Q: What does SevenNet-l3i5 (machine-learned potential) give for V3Ta2C5 (space group P-6m2, #187)?
A: The C44 is 94.64 GPa.

Task: estimate the PET-OMat-S (machine-learned potential) result for Sn2Fe3Cr3 (space group P-6m2, #187).
Answer: C44 64.97 GPa

Task: estimate the PBEsol result for Lu2GaAlO6 (space group R3).
Answer: C44 76.35 GPa, Poisson's ratio from the Hill-averaged bulk and shear moduli 0.311, polycrystalline longitudinal elastic wave velocity vl 6.066 km/s, polycrystalline transverse sound velocity 3.175 km/s and Debye temperature ΘD from the average sound velocity 471.9 K

Task: estimate the MACE-MPA-0 (machine-learned potential) result for AlGaSc2O6 (space group R3, #146).
Answer: C44 77.98 GPa, Poisson's ratio from the Hill-averaged bulk and shear moduli 0.296, polycrystalline longitudinal elastic wave velocity vl 8.228 km/s, polycrystalline transverse sound velocity 4.428 km/s and Debye temperature ΘD from the average sound velocity 668.9 K